Calculated properties

Formula, Case, Functional, Remark, Result
an O vacancy with added H near the interface of amorphous Al2O3 on amorphous InGa3Zn2O8, 4.9 Å into the amorphous InGa3Zn2O8 from interface 1, TASK, one site in one model; a metastable level in HSE06; the passivant doesn't stay bonded at the defect; the same calculation in HSE06 missed its lab check, defect level (+2/+1) above EV of a-InGa3Zn2O8 1.29 eV
N-decorated O vacancy near the interface of amorphous HfO2 on amorphous InGa3Zn2O8, 0.2 Å into the amorphous HfO2 from interface 1, TASK, one site in one model; the glass itself may hold the carrier; includes a wider rearrangement of the stack; the same calculation in HSE06 missed its lab check, defect level (+3/+2) above EV of a-InGa3Zn2O8 2.38 eV; defect level (+2/-1) above EV of a-InGa3Zn2O8 2.25 eV